Simulation summary

With optB86b-vdW on r2SCAN geometries, we obtain for palladium diffusion by exchange with a vacancy in TaC (tantalum carbide) [Fm-3m, #225] (substituting for C, as a complex with a vacant C site) (remark: not checked against measurements) a binding energy of the solute–vacancy pair (positive values mean binding) of 0.12 eV.